According to r2SCAN + T-matrix and Boltzmann transport, a N$_{i}$ center in 3C-SiC [F-43m] (neutral, 1 unpaired electron, 1e20 defects/cm³) (remark: this method missed its lab check; leaves out scattering by the defect's spin or reorientation) has an average phonon-defect relaxation rate 1/τ at 2 THz, force-constant change only of 0.29 ns⁻¹, an average phonon-defect relaxation rate 1/τ at 3 THz, force-constant change only of 1.8 ns⁻¹, an average phonon-defect relaxation rate 1/τ at 4 THz, force-constant change only of 8.6 ns⁻¹, an average phonon-defect relaxation rate 1/τ at 6 THz, force-constant change only of 160 ns⁻¹, an average phonon-defect relaxation rate 1/τ at 8 THz, force-constant change only of 110 ns⁻¹ and an average phonon-defect relaxation rate 1/τ at 12 THz, force-constant change only of 68 ns⁻¹.